Within DFT-PBEsol, Pb substituting for In in a sheet of InTe (5.56% Pb) is found to have an out-of-plane distance between the outermost atoms of 5.709 Å, a ⟨d⟩ from the doped site to its 4 NNs of 2.985 Å and a ΔA_atom/A_atom of 0.916 %.
Li at a substitutional site in a sheet of C (3.12% Li doping) was studied in DFT (r2SCAN), where its out-of-plane distance between the outermost atoms equals 1.579 Å, its ⟨d⟩ from the doped site to its 3 NNs equals 2.068 Å and its ΔA_atom/A_atom equals 0.812 %.